Within PBEsol, ordered ZrW<sub>0.5</sub>Mo<sub>0.5</sub> (P4mm) (remark: without LO-TO splitting) is found to have a highest Γ-point phonon frequency of 233 1/cm.

BaGe<sub>2</sub>O<sub>6</sub>Sr (Fm-3m) was studied in rigid-ion Morse (force field) (remark: without LO-TO splitting), where its highest Γ-point phonon frequency equals 842 1/cm.